| formula | space group | system | theory | remark | total spin moment per cell [μ_B] | largest single-site spin moment (m_max) [μ_B] |
|---|---|---|---|---|---|---|
| AlBN₂ | P-4m2 | Al-site Pb (Pb_Al), 1-in-8 replacement | PBE+D3 | - | 1 | 0.340 |
| InGa₂N₃ | P3m1 | neutral Ga vacancy (V_Ga) (site 1 of 4), 36-site supercell | PBE+D3(BJ) | - | 2.999 | 0.255 |
| Ga3Al2As5 | Cm | Fe substituting for Ga (site 1 of 3), 1 in 9 | DFT-PBEsol | - | 3 | 2.520 |
| vacancy-ordered double perovskite Rb2PtCl6 | Fm-3m | Se substituting for Cl, 4.17% Se | DFT-PBE | - | 1 | 0.872 |
| SbI₃Cl₈ | P-1 | I-site Se (Se_I) (next to 2 I), Se doping level: 16.7% | r2SCAN+D4 | - | 1 | 0.196 |
| W4S3Se5 | P3m1 | Cl substituting for Se (site 3 of 5), 1 in 15 | r2SCAN+D3(BJ) | doubtful | 0.250 | 0.060 |
| Sn₃Ge₂SiN₈ | Pm | neutral Ge vacancy (V_Ge) (site 2 of 2), 28-site supercell | MS2 | - | 4 | 0.739 |
| Al₃As₂Sb | I-4m2 | neutral As vacancy (V_As), 30-site supercell | r2SCAN+D4 | - | 1 | 0.042 |